Calculated properties

Calculations on FeCoPtNi [Pmmm] with PET-OMat-S (machine-learned potential) yield a frequency of the lowest Γ-point optical mode (negative values denote imaginary frequencies) of 129.7 cm^-1. With PBEsol, we obtain for ordered Ga0.5Al0.5N [P3m1] (uniaxial strain ∥ [1-100]: -1.5%) a frequency of the lowest Γ-point optical mode (negative values denote imaginary frequencies) of 177.9 cm^-1.